DFT-r2SCAN gives Ti2Cd2O (P-3m1) a calculated density of 7.26 g/cm³, an energy above the convex hull of competing phases of 88 meV atom⁻¹, a cohesive energy E$_c$ of 3.97 eV atom⁻¹ and a total DOS at the Fermi energy of 0.33 per eV per atom.
DFT-r2SCAN gives Ti2W4Al2C5 (P-6m2) a calculated density of 10.26 g/cm³, a cohesive energy E$_c$ of 7.08 eV atom⁻¹ and a total DOS at the Fermi energy of 0.161 per eV per atom.
rev-vdW-DF2 predicts that LiLuO$_2$ (I4$_1$/amd, no. 141) has a calculated density of 7.47 g/cm³ and an energy above the convex hull of competing phases of 7 meV atom⁻¹.
r²SCAN+rVV10 predicts that HKPd$_3$ (Pm-3m, no. 221) has a calculated density of 8.25 g/cm³, an energy above the convex hull of competing phases of 254 meV atom⁻¹, a cohesive energy E$_c$ of 3.22 eV atom⁻¹ and a total DOS at the Fermi energy of 0.54 per eV per atom.
DFT-r2SCAN predicts that ThMoB4 (Cmmm) has a calculated density of 9.02 g/cm³, an energy above the convex hull of competing phases of -18 meV atom⁻¹, a cohesive energy E$_c$ of 6.66 eV atom⁻¹ and a total DOS at the Fermi energy of 0.33 per eV per atom. Experiment gives it a density of 9.05 g/cm³ (X-ray density, X-ray diffraction).
r²SCAN+rVV10 predicts that SrTh4N5 (P4/nmm) has a calculated density of 10.33 g/cm³, an energy above the convex hull of competing phases of 39 meV atom⁻¹, a cohesive energy E$_c$ of 6.85 eV atom⁻¹ and a total DOS at the Fermi energy of 0.30 per eV per atom.
DFT-PBE gives AlBaSi (P-6m2, no. 187) a calculated density of 3.83 g/cm³, an energy above the convex hull of competing phases of -29 meV atom⁻¹, a cohesive energy E$_c$ of 3.69 eV atom⁻¹ and a total DOS at the Fermi energy of 0.53 per eV per atom.
r²SCAN+rVV10 gives Cs$_3$SbTe$_4$ (P1, no. 1) a calculated density of 4.68 g/cm³ and a cohesive energy E$_c$ of 2.72 eV atom⁻¹.
DFT-r2SCAN gives SrZrF6 (R-3m) a calculated density of 4.29 g/cm³ and a cohesive energy E$_c$ of 5.67 eV atom⁻¹.
r²SCAN+rVV10 gives BiBrCdO$_2$ (Cmcm, no. 63) a calculated density of 7.61 g/cm³, an energy above the convex hull of competing phases of 44 meV atom⁻¹ and a cohesive energy E$_c$ of 3.48 eV atom⁻¹.
DFT-r2SCAN predicts that Li$_2$MgO$_2$ (P-3m1, no. 164) has a calculated density of 2.77 g/cm³, an energy above the convex hull of competing phases of 31 meV atom⁻¹ and a cohesive energy E$_c$ of 4.45 eV atom⁻¹.
DFT-r2SCAN gives AlAu$_2$Zr (Fm-3m, no. 225) a calculated density of 11.78 g/cm³, an energy above the convex hull of competing phases of 39 meV atom⁻¹, a cohesive energy E$_c$ of 4.61 eV atom⁻¹ and a total DOS at the Fermi energy of 0.30 per eV per atom.
DFT-r2SCAN predicts that BaO (P6$_3$/mmc, no. 194) has a calculated density of 6.08 g/cm³, an energy above the convex hull of competing phases of 11 meV atom⁻¹ and a cohesive energy E$_c$ of 5.19 eV atom⁻¹. When BaO (Fm-3m) is measured, the cohesive energy is 984 kJ/mol (heats of formation). When BaO (halite, Fm-3m) is measured, the density is 6.09 g/cm³ (calculated from molar volume).
DFT-r2SCAN gives Dy$_2$S$_3$ (Pnma, no. 62) a calculated density of 6.52 g/cm³ and an energy above the convex hull of competing phases of 7 meV atom⁻¹. As measured, it has a density of 6.55 g/cm³ (orthorhombic).
DFT-PBE gives NaLi2YH6 (Fm-3m) a calculated density of 2.47 g/cm³, an energy above the convex hull of competing phases of 102 meV atom⁻¹ and a cohesive energy E$_c$ of 2.56 eV atom⁻¹.
DFT-r2SCAN predicts that HfSbTh (I4/mmm, no. 139) has a calculated density of 11.02 g/cm³, an energy above the convex hull of competing phases of 55 meV atom⁻¹, a cohesive energy E$_c$ of 5.63 eV atom⁻¹ and a total DOS at the Fermi energy of 0.68 per eV per atom.
DFT-r2SCAN predicts that K$_2$La$_3$Na$_3$O$_7$ (R3m, no. 160) has a calculated density of 4.36 g/cm³ and a cohesive energy E$_c$ of 4.96 eV atom⁻¹.
r²SCAN+rVV10 predicts that Na$_2$Se$_2$Sn (Pnma, no. 62) has a calculated density of 3.98 g/cm³, an energy above the convex hull of competing phases of 38 meV atom⁻¹ and a cohesive energy E$_c$ of 3.16 eV atom⁻¹.
DFT-r2SCAN predicts that Al$_6$La (P4$_2$/mnm, no. 136) has a calculated density of 3.64 g/cm³, an energy above the convex hull of competing phases of 40 meV atom⁻¹, a cohesive energy E$_c$ of 3.88 eV atom⁻¹ and a total DOS at the Fermi energy of 0.37 per eV per atom.
DFT-r2SCAN gives ReRu3Si2 (P4/mmm) a calculated density of 11.72 g/cm³, a cohesive energy E$_c$ of 6.40 eV atom⁻¹ and a total DOS at the Fermi energy of 0.352 per eV per atom.
rev-vdW-DF2 predicts that BaBrOTl (Pmmn, no. 59) has a calculated density of 6.40 g/cm³ and an energy above the convex hull of competing phases of 165 meV atom⁻¹.
r²SCAN+rVV10 predicts that K3ScBr6 (C2) has a calculated density of 2.90 g/cm³, an energy above the convex hull of competing phases of 56 meV atom⁻¹ and a cohesive energy E$_c$ of 3.52 eV atom⁻¹.
DFT-r2SCAN predicts that Rb2HfF6 (P-3m1) has a calculated density of 4.99 g/cm³, an energy above the convex hull of competing phases of -21 meV atom⁻¹ and a cohesive energy E$_c$ of 5.16 eV atom⁻¹.
DFT-r2SCAN predicts that LiBa3Tb8Pd4O20 (P1) has a calculated density of 8.09 g/cm³, an energy above the convex hull of competing phases of 58 meV atom⁻¹ and a total DOS at the Fermi energy of 0.37 per eV per atom.
DFT-r2SCAN gives CaLaNi$_4$ (F-43m, no. 216) a calculated density of 7.34 g/cm³, an energy above the convex hull of competing phases of 10 meV atom⁻¹, a cohesive energy E$_c$ of 4.31 eV atom⁻¹ and a total DOS at the Fermi energy of 0.95 per eV per atom.
DFT-r2SCAN gives CoGeMg (P4/nmm, no. 129) a calculated density of 5.71 g/cm³, an energy above the convex hull of competing phases of -1 meV atom⁻¹, a cohesive energy E$_c$ of 3.64 eV atom⁻¹ and a total DOS at the Fermi energy of 0.42 per eV per atom.
DFT-PBE predicts that NiAs-type BiRh has a calculated density of 11.99 g/cm³, an energy above the convex hull of competing phases of -14 meV atom⁻¹, a cohesive energy E$_c$ of 4.28 eV atom⁻¹ and a total DOS at the Fermi energy of 0.70 per eV per atom. Experimentally, it has a density of 12.65 g/cm³ (pycnometric).
r²SCAN+rVV10 gives ordered Mg$_{0.5}$Zn$_{0.5}$Se (Pna2$_1$, no. 33) a calculated density of 4.24 g/cm³, an energy above the convex hull of competing phases of 24 meV atom⁻¹ and a cohesive energy E$_c$ of 3.35 eV atom⁻¹.
DFT-r2SCAN gives B1 CZr a calculated density of 6.56 g/cm³, an energy above the convex hull of competing phases of -65 meV atom⁻¹, a cohesive energy E$_c$ of 7.65 eV atom⁻¹ and a total DOS at the Fermi energy of 0.13 per eV per atom. When CZr (Fm-3m) is measured, the density is 6.7 g/cm³ (fcc) and the cohesive energy is 1530 kJ/mol (B1).
r²SCAN+rVV10 gives ordered Hg$_{0.5}$Cd$_{0.5}$O (P6$_3$/mmc, no. 194) a calculated density of 8.88 g/cm³, an energy above the convex hull of competing phases of 9 meV atom⁻¹ and a cohesive energy E$_c$ of 2.83 eV atom⁻¹.
r²SCAN+rVV10 gives Ba3SiO (Pnma) a calculated density of 4.99 g/cm³, an energy above the convex hull of competing phases of -32 meV atom⁻¹ and a cohesive energy E$_c$ of 4.32 eV atom⁻¹.
DFT-r2SCAN predicts that Al$_8$Cu$_4$Hf (I4/mmm, no. 139) has a calculated density of 5.76 g/cm³, an energy above the convex hull of competing phases of 48 meV atom⁻¹, a cohesive energy E$_c$ of 4.15 eV atom⁻¹ and a total DOS at the Fermi energy of 0.27 per eV per atom.